DFT results

## clean (0001) surface of ruthenium, surface Ru atom (bonded to 9 Ru, and to Si of the adsorbate; level with the adsorbate-free surface's top heavy atom) beside the adsorbed product of the step SiH3(NiPr2) → SiH3* + NiPr2*, coverage 0.99 per nm²
r²SCAN ΔSCF on r²SCAN+rVV10 geometries results
remark: its lab check passed, but had no case like this; the product may have lower forms
Ru 3d5/2 core-level binding energy (CLBE, Fermi-level reference, aligned to one measured peak): 279.61 eV
XPS chemical shift of Ru 3d5/2 from the substrate component: -0.39 eV
initial-state Ru 3d5/2 chemical shift referenced to the substrate signal: -0.39 eV
relaxation contribution to the Ru 3d5/2 chemical shift with respect to the substrate peak: 0.00 eV